First-principles data

- C<sub>2</sub>H<sub>6</sub>N<sub>10</sub>S<sub>2</sub> (P-1, triclinic), +0.5% isotropic strain within the (001) plane: LDA computed smallest direct gap 2.307 eV
- Ta3Nb (Cmcm): PET-MAD-S 1.6 (machine-learned potential) bulk modulus 127 GPa